First-principles data

1. tetragonal (P42/nmc) Hf0.5Zr0.5O2:Al with Al at a cation-site fraction of 6.25% and compensating V_O at an O-site fraction of 1.56%, film constrained in plane to the (001) net of the polar phase, biaxially strained by -3%, own lowest-energy orientation, alloy modeled by one Hf15Zr15Al2O63 SQS: r2SCAN+rVV10 (remark: the tetragonal cell is distorted, and is tetragonal only on average) CN_eff(O) 3.1, mean bond distance of O to its bonded neighbours 2.089 Å